[r²SCANh] Sr2In4O7N (Pma2), mid pair: total magnetic moment per cell = 2 μ_B, maximum atom-resolved spin moment = 0.757 μ_B
[HSE03] ZrSnPtS6 (Cm): calculated Eg^dir = 2.014 eV, orientationally averaged effective hole mass (harmonic average) = 0.827 m₀
[PBEsol+D3(BJ)] Cs2Se (Fdd2), (010) surface, 19.2 Å film: ionization potential = 2.51 eV
[DFT (r2SCAN)] (010)-oriented ordered NiGe0.25Si0.75 surface (Pmn2_1), 10.4 Å slab: work function Φ = 4.94 eV
[r²SCAN+D3(BJ)] HfZrVS6 (R3), neutral vanadium-on-Hf antisite, 36-site supercell (remark: doubtful: the average over energy may be far from the value at the Fermi level itself, and can even change the other way): density of states N(E) averaged over approximately EF ± 0.4 eV = 0.338 states/eV per atom
[MACE-MPA-0 (machine-learned potential)] (110)-oriented CoPtCuAl5 surface (P4mm), 6.0 Å slab: surface energy σ = 1.20 J m-2
[DFT (PBEsol)] (101)-oriented Sr3Ti2O6 surface (I4/mmm), 11.5 Å slab: density of states N(E) averaged over approximately EF ± 0.2 eV = 0.380 states/eV per atom
[DFT (r2SCAN)] PdAgSn2, slab model of the (11-20) surface, ~10 Å thick, outermost Sn replaced by Sb: density of states N(E) averaged over approximately EF ± 0.2 eV = 0.353 states/eV per atom